DFT results

With r²SCAN+rVV10, we obtain for Sr2ScAlTe5 (Cmc21) an Al NQCC (absolute value) of 4.39 MHz and a highest Al NQR frequency of 1.23 MHz. Calculations on Fe2Ni3Pd4 (C2/m) with DFT-r2SCAN yield a zz component of the Fe electric-field-gradient tensor in its principal axis system of 1.44 ×10²¹ V/m² and an asymmetry parameter η of the Fe EFG tensor of 0.53. Calculations on Zr<sub>2</sub>AtBr<sub>5</sub> (Amm2) with r²SCAN+rVV10 yield a zirconium 4d occupation number per atom of 2.8, an astatine 6p occupation number per atom of 5.2, a mean energy of the filled astatine 6p states measured from the valence band edge of -3.40 eV, a bromine 4p occupation number per atom of 5.3 and a mean energy of the filled bromine 4p states measured from the valence band edge of -4.78 eV. Calculations on Mg3IrSn3 (P63/mmc) with DFT-r2SCAN yield an unscreened Drude ħω_p of 3.72 eV, a lowest principal unscreened plasma frequency of 3.06 eV, a lowest volume plasmon energy E<sub>p</sub> of 13.50 eV, a −ε′/ε″ (633 nm) of 0.41, a solar energy absorption of an opaque layer of 34 % and a luminous transmittance of a 10 nm thick film of 17 %.